AuCsCl4 (C2/c, monoclinic) by hybrid DFT (HSE06) => Cs–neighbour distance averaged over the 10 closest atoms 3.718 Å